DFT results

HSE06 run on LiNbO3-type MgSnO₃ finished: atomic volume = 11.1 Å³ per atom
r2SCAN run on Sn2Ge3Te5 [Cm], (010) surface, 4.3 Å film finished: ionization potential = 4.45 eV